First-principles data

| Formula | Space group | Case | Theory | Remark | Calculated band-gap energy [eV] |
|---|---|---|---|---|---|
| CsAsF6(11-20) surface | R-3, no. 148 | 3.7 Å thick film | HSE06@PBE | - | 8.35 |
| ScTaFe(110) surface | Fmmm, no. 69 | 9.0 Å thick film | PBEsol | doubtful | 0.00 |